First-principles data

- monoclinic Ca<sub>3</sub>IrGa<sub>3</sub> in #12: r2SCAN meta-GGA Ir 5d electron count per atom (filled states) 8.3, band center ε_5d − E<sub>F</sub> of occupied Ir states -2.45 eV, Ga 4s electron count per atom (filled states) 1.4, band center ε_4s − E<sub>F</sub> of occupied Ga states -6.25 eV, Ga 4p electron count per atom (filled states) 2.7, band center ε_4p − E<sub>F</sub> of occupied Ga states -2.05 eV
- orthorhombic La<sub>3</sub>SiSb in #65: r²SCAN+rVV10 formation energy per atom -0.98 eV per atom
- monoclinic Ca<sub>2</sub>PdSb in #11: r²SCAN+rVV10 ħω_p 2.19 eV, v<sub>F</sub>,rms 2.99 ×10⁵ m/s, ρ·λ 33.4 ×10⁻¹⁶ Ω m², plasma frequency along the direction where it is lowest 1.48 eV, ω<sub>p</sub>,max 2.57 eV, product of resistivity and electron mean free path along the most favourable axis 26.7 ×10⁻¹⁶ Ω m²
- CaScPd in P4/nmm: r2SCAN meta-GGA magnitude of the Sc quadrupole coupling constant 5.41 MHz, highest-frequency Sc NQR line 1.16 MHz, Pd-site V<sub>zz</sub> -7.20 ×10²¹ V/m², Pd-site field-gradient asymmetry parameter 0.00, magnitude of the Pd quadrupole coupling constant 115 MHz, highest-frequency Pd NQR line 34.5 MHz
- C11H10BrF3N2O3S in P-1: r²SCAN+rVV10 magnitude of the Br quadrupole coupling constant 930 MHz, highest-frequency Br NQR line 465 MHz
- tetragonal Hf<sub>4</sub>Fe<sub>3</sub>Zn in #123: r2SCAN meta-GGA calculated band gap E<sub>g</sub> 0.00 eV
- tetragonal LaCu<sub>4</sub>P<sub>3</sub> in #123: r2SCAN meta-GGA ħω_p 4.21 eV, v<sub>F</sub>,rms 5.59 ×10⁵ m/s, ρ·λ 16.1 ×10⁻¹⁶ Ω m², plasma frequency along the direction where it is lowest 4.11 eV, ω<sub>p</sub>,max 4.41 eV, product of resistivity and electron mean free path along the most favourable axis 15.3 ×10⁻¹⁶ Ω m²
- monoclinic Au<sub>2</sub>GeV<sub>2</sub>Se<sub>4</sub> in #14: r²SCAN+rVV10 average atomic basin volume of gold from Bader analysis 22.1 Å³, average atomic basin volume of germanium from Bader analysis 14.9 Å³, average atomic basin volume of vanadium from Bader analysis 10.0 Å³, average atomic basin volume of selenium from Bader analysis 24.0 Å³